LuRh4B4 (P42/nmc): calculated and measured properties

Band gap
- calculated, PBE: 0.00 eV
- calculated, r²SCAN: 0.00 eV
- expt.: 0 eV (CeCo4B4 type, a metal, no gap)